Calculated properties

Tl3Ac2PuSe6 (C2/m) was studied in r²SCAN+rVV10, where its number of electrons in occupied 6s states per Tl atom equals 1.9, its occupied Tl 6s band centre relative to the VBM equals -4.56 eV, its number of electrons in occupied 6p states per Tl atom equals 0.9, its number of electrons in occupied 6d states per Ac atom equals 1.8, its number of electrons in occupied 5f states per Ac atom equals 0.4 and its occupied Ac 5f band centre relative to the VBM equals -2.35 eV.

Rb2AgBiCl6 (I4/m) was studied in r²SCAN+rVV10, where its number of electrons in occupied 4p states per Rb atom equals 6.0, its occupied Rb 4p band centre relative to the VBM equals -10.21 eV, its number of electrons in occupied 4d states per Ag atom equals 9.9, its occupied Ag 4d band centre relative to the VBM equals -2.27 eV, its number of electrons in occupied 6s states per Bi atom equals 2.0 and its occupied Bi 6s band centre relative to the VBM equals -9.88 eV.

C6H6BBrO2 (P-1) was studied in r²SCAN+rVV10, where its number of electrons in occupied 2p states per O atom equals 4.9, its occupied O 2p band centre relative to the VBM equals -4.70 eV, its number of electrons in occupied 4p states per Br atom equals 5.0 and its occupied Br 4p band centre relative to the VBM equals -2.14 eV.

Ba2Zn3In5 (P-4m2) was studied in r²SCAN, where its number of electrons in occupied 5p states per In atom equals 2.5 and its In 5p-band center vs. E_F (occupied states) equals -2.63 eV.

double perovskite Y2CoMnO6 was studied in r²SCAN+U, where its number of electrons in occupied 4d states per Y atom equals 1.2, its occupied Y 4d band centre relative to the VBM equals -3.47 eV, its number of electrons in occupied 3d states per Co atom equals 7.1, its occupied Co 3d band centre relative to the VBM equals -2.70 eV, its number of electrons in occupied 3d states per Mn atom equals 4.8 and its occupied Mn 3d band centre relative to the VBM equals -4.22 eV.

Within r²SCAN, NbO(AsO4) (Pna21) is found to have a number of electrons in occupied 2p states per O atom of 4.9 and an occupied O 2p band centre relative to the VBM of -2.17 eV.

LiYCr2O8 (I-4m2) was studied in r²SCAN, where its number of electrons in occupied 4d states per Y atom equals 1.1, its occupied Y 4d band centre relative to the VBM equals -2.85 eV, its number of electrons in occupied 3d states per Cr atom equals 3.9, its occupied Cr 3d band centre relative to the VBM equals -3.74 eV, its number of electrons in occupied 2p states per O atom equals 4.7 and its occupied O 2p band centre relative to the VBM equals -2.11 eV.

Within r²SCAN, Sr2MgNiSn6 (P-3m1) is found to have a number of electrons in occupied 3d states per Ni atom of 9.0, a Ni 3d-band center vs. E_F (occupied states) of -2.27 eV, a number of electrons in occupied 5s states per Sn atom of 1.6, a Sn 5s-band center vs. E_F (occupied states) of -7.42 eV, a number of electrons in occupied 5p states per Sn atom of 3.0 and a Sn 5p-band center vs. E_F (occupied states) of -2.91 eV.

Within r²SCAN, Sr2Zn2SnSi (P-6m2) is found to have a number of electrons in occupied 3d states per Zn atom of 10, a Zn 3d-band center vs. E_F (occupied states) of -7.77 eV, a number of electrons in occupied 5s states per Sn atom of 1.7, a Sn 5s-band center vs. E_F (occupied states) of -7.64 eV, a number of electrons in occupied 5p states per Sn atom of 4.3 and a Sn 5p-band center vs. E_F (occupied states) of -2.14 eV.

Within r²SCAN+U, Ce2Ge3O9 (P-1) is found to have a number of electrons in occupied 4p states per Ge atom of 0.9, an occupied Ge 4p band centre relative to the VBM of -6.91 eV, a number of electrons in occupied 2p states per O atom of 4.9 and an occupied O 2p band centre relative to the VBM of -4.97 eV.

Within r²SCAN, Sc5In2 (R-3m) is found to have a number of electrons in occupied 3d states per Sc atom of 1.8, a Sc 3d-band center vs. E_F (occupied states) of -1.02 eV, a number of electrons in occupied 5s states per In atom of 1.3, an In 5s-band center vs. E_F (occupied states) of -5.77 eV, a number of electrons in occupied 5p states per In atom of 2.8 and an In 5p-band center vs. E_F (occupied states) of -1.98 eV.

Within r²SCAN, Rb3AgHg2F9 (P-3m1) is found to have a number of electrons in occupied 4p states per Rb atom of 6.0, a Rb 4p-band center vs. E_F (occupied states) of -9.68 eV, a number of electrons in occupied 4d states per Ag atom of 9.4, an Ag 4d-band center vs. E_F (occupied states) of -2.72 eV, a number of electrons in occupied 5d states per Hg atom of 9.9 and a Hg 5d-band center vs. E_F (occupied states) of -5.22 eV.